formula; space group; case; method; remark; surface energy γ [J m⁻²]
rhombohedral Rh4Co (10-11) surface; R-3m, rhombohedral; 9.2 Å film; r2SCAN; doubtful; 2.48